Within DFT-r2SCAN, full-Heusler Ru₂VGa is found to have a room-temperature resistivity of 24.3 μΩ cm.